Computed values

H/Si(001)-(2×1) with ε∥ = −1.5%, neutral Te atom on Si's site, surface cell area 2.29 nm² | r2SCAN+rVV10 | mean length of the Te atom's bonds to the host (in the ninth atomic layer): 2.65 Å | mean length of the Te atom's bonds to the host (in the top atomic layer, without that site's H): 2.63 Å